DFT results

aqueous oxidation of the Si-Ge bond of SiH2-Ge on an edge of a ten-atom cage cut from silicon and capped with H, as on a (100) face, with Si elsewhere (a cluster model of SiGe) by peracetic acid, 3 further explicit waters, etchant at 1 mol/L, one-step oxidation | r2SCAN-D4/SMD//B3LYP-D4 (remark: this method missed its lab check) | Gibbs free energy of the reactant complex relative to the separated reactants at 25 °C: 24.7 kJ/mol | Gibbs free energy of the product complex relative to the separated reactants at 25 °C: -365.7 kJ/mol
cubic AuAl2 (Fm-3m, #225), vacancy-mediated migration of chromium, on Al's site, paired with a vacancy of Al, rich limits set by the pure elements or spontaneous vacancies, ignoring other compounds | optB86b-vdW on r2SCAN geometries (remark: the same calculation in r2SCAN missed its lab check; diffusion in real samples may be far faster) | E_a for diffusion, equilibrium c_v, Au-rich: 2.07 eV | E_a for diffusion, equilibrium c_v, Al-rich: 2.73 eV